First-principles data

Formula, Symmetry, Functional, Result
intermetallic ScHfFe4, F-43m, r²SCAN, density 8.54 g/cm³; energy above competing phases -4 meV/atom; cohesive energy 5.06 eV/atom; states at Fermi level 0.35 per eV per atom
Li2InPS4, I-42m, r²SCAN, volume 21.3 Å³ per atom
bismuth zirconium fluoride BiZrF7, P21, r²SCAN, calculated least direct gap 5.99 eV
lithium bismuth nitride Li3BiN2, P-3m1, r²SCAN, calculated band gap 0.74 eV
cesium lutetium gold bromide Cs2LuAuBr6, Fm-3m, HSE, calculated least direct gap 3.21 eV; density 5.22 g/cm³; energy above competing phases 88 meV/atom
BaCaPb, Pnma, r2SCAN+rVV10, net magnetic moment 0.00 μB per atom
anti-K2NiF4-type Ca4Sb2O, -, BEEF-vdW, density 3.79 g/cm³
Na2CaCu2As2, Pm, r²SCAN, density 3.67 g/cm³; cohesive energy 3.10 eV/atom